Computed values

| formula | space group | experiment | method | low-frequency dielectric constant |
|---|---|---|---|---|
| dolomite-type SrSnB2O6 | - | - | r2SCAN | 9 |
| Bi2Ba3O6 | I4/mmm | - | r2SCAN | 78 |
| LaMnN2 | Pmmn | - | r2SCAN and PBEsol+U | 42 |
| BiAgBa3O6 | R-3c | - | r2SCAN | 16 |
| CrMnLaSr3O8 | Amm2 | - | r2SCAN+U and HSE06 | 20 |
| Rh3CuCa2O8 | Cm | - | PBEsol+U | 17 |
| GaPtNb | F-43m | - | r2SCAN | 29 |
| CsP4N7 | Pnma | - | r2SCAN | 8 |
| BiLi6KO6 | R-3m | - | r2SCAN | 9 |
| Gd3SbO3 | C2/m | - | r2SCAN and PBEsol | 31 |
| BaTe4O9 | C2/c | BaTe4O9 (phase not stated): static permittivity 17.5 (ceramic, microwave frequency (GHz)) | r2SCAN | 18 |
| stronadelphite (strontium fluoroapatite) | - | - | r2SCAN | 9 |